Computed values

AgInGa2 [Pmm2]; LAK (remark: doubtful); DOS near E<sub>F</sub> (about ±0.2 eV): 0.373 states/eV per atom; mean carrier speed at the Fermi energy: 9.850 10⁵ m/s
Hf2 S1 Se2 Te1 [P3m1]; LAK; DOS near E<sub>F</sub> (about ±0.2 eV): 0.165 states/eV per atom
Hf<sub>2</sub>Nb<sub>2</sub>In intermetallic [I4/mmm]; DFT (LDA); DOS near E<sub>F</sub> (about ±0.2 eV): 0.914 states/eV per atom
Ge1 Ru2 Si1 Y1 [I4mm], (001)-plane biaxial strain: +3%; hybrid DFT (HSE06) (remark: doubtful: the average over energy may be far from the value at the Fermi level itself, and can even change the other way); DOS near E<sub>F</sub> (about ±0.2 eV): 0.359 states/eV per atom